{"compound": "amorphous indium gallium zinc oxide with an atomic ratio of In:Ga:Zn = 2:1:2", "system": "O atom (bonded to 3 Zn; 3.92 Å from the defect) at interstitial H (charge -1; as a hydroxyl; nearest metals Zn at 2.3 Å, Zn at 2.4 Å, In at 2.5 Å, In at 2.7 Å and In at 3.3 Å)", "method": "r2SCAN", "remark": "such values missed their lab check; a learned potential made the glass; metals trap two of the electrons, and in HSE06 such forms are almost never as stable as charge +1; includes a lasting rearrangement of the glass", "oxygen-17 quadrupolar coupling C_Q [MHz]": 3.88, "asymmetry parameter η of the electric field gradient tensor": 0.89}